## ordered Cs₀.₅Rb₀.₅O₃Cl (space group #160)
DFT-PBE results
remark: doubtful
harmonic mean of the directional hole effective masses: 4.820 m_0